Formula & Symmetry & Case & Theory & Computed minimum direct band gap [eV] & lab value \\
\hline
moissanite-6H (carborundum) & - & relaxed from P63mc polymorph 1 & GW (G₀W₀@PBE) & 4.056 & SiC (cubic, F-43m): smallest direct gap 6.0 eV (300 K) \\
wurtzite aluminium nitride & P6$_3$mc & cell parameters taken from GaN & PBE0 & 5.237 & unstrained AlN (P63mc): band gap 6.02 eV (298 K, direct) \\